DFT results

Crystal & Symmetry & System & Theory & Remark & Total magnetization of the cell [μB] & max. atomic spin moment m$_s$ [μB] \\
\hline
GeSiO4 & I-4 & Sb substituting for Ge, 1 in 5 & DFT (PBEsol) & - & 1 & 0.230 \\
Mg$_2$SnSiO$_6$ & R3, rhombohedral & gallium replacing tin, 1 in every 4 substituted & DFT (PBE) & - & 1 & 0.083 \\
dimagnesium silicate & Fd$\bar{3}$m, cubic & gallium replacing silicon, x_Ga = 25% & LAK & - & 1 & 0.154 \\
rutile-type zirconium(IV) oxide & P4$_2$/mnm, tetragonal & neutral vacant zirconium site, calculated in a cell of 24 atoms & DFT-LDA & - & 4 & 0.692 \\
Ga5ScN6 & R3 & neutral N interstitial, 24-atom cell & r2SCAN meta-GGA & - & 1 & 0.315 \\
plumbous fluoride & Immm, orthorhombic & oxygen replacing fluorine, biaxial ε$_∥$ = +1.6% on (110), 6.25% O & DFT (PBEsol) & - & 1 & 0.466 \\
InAl$_2$As$_3$ & P3m1, trigonal & tin replacing aluminum (site 1 of 2), biaxial ε$_∥$ = -1% in (0001) ({111} in cubic indices), 1/8 substitution & DFT (PBE) & doubtful & 0.000 & 0.000 \\
LiH2N & C2 & S substituting for N, 1 in 8 & BLYP & - & 1 & 0.385 \\
K3Cl2Br & P-3m1 & neutral Br vacancy, 36-atom cell & vdW-DF-cx & - & 0.965 & 0.095 \\
KLiSe & P4/nmm, tetragonal & cadmium replacing lithium, 1 in every 16 substituted & DFT-LDA & doubtful & 0.000 & 0.000 \\
AuCrS2 & R-3m, No. 166 & neutral Cr_Au, 32-atom cell & DFT (PBEsol) & - & 4.996 & 3.833 \\
ordered MoS$_{1.5}$Se$_{0.5}$ & P$\bar{3}$m1, trigonal & neutral vacant molybdenum site (next to 6 S), calculated in a cell of 36 atoms & DFT (PBE) & doubtful: the moment doesn't fit the electron count, so bands are partly filled on this k-mesh & 0.963 & 0.161 \\